DFT results

When CpH adsorbed on Al-terminated Al3Ta(110) is calculated with rev-vdW-DF2, the minimum adsorbate–surface C–Al distance is 2.14 Å and the r_max(C–C), adsorbate-internal bonds is 1.53 Å.
We ran rev-vdW-DF2 on CH3C(C)O on the Al-terminated (100) surface of RuAl and found that its minimum adsorbate–surface C–Al distance is 1.94 Å, its minimum adsorbate–surface C–Ru distance is 2.29 Å, its minimum adsorbate–surface O–Al distance is 1.83 Å, its r_max(C–C), adsorbate-internal bonds is 1.50 Å, its d_max(C-H) within the adsorbate is 1.10 Å and its length of the C–O bond in the adsorbed state is 1.33 Å.
We ran r2SCAN+rVV10 on InMe3 adsorbed on bare α-Al2O3(0001) (coverage 0.73 × 10¹⁴ cm⁻², molecular state) (remark: at best metastable, as a reacted form is lower in r2SCAN+rVV10) and found that its shortest C-Al bond length between adsorbate and surface is 2.37 Å and its largest Δd(In-C) on adsorption is 0.026 Å.
When CCCC adsorbed on the Al-terminated θ-CuAl2(001) surface is calculated with rev-vdW-DF2, the minimum adsorbate–surface C–Al distance is 1.98 Å and the r_max(C–C), adsorbate-internal bonds is 1.39 Å.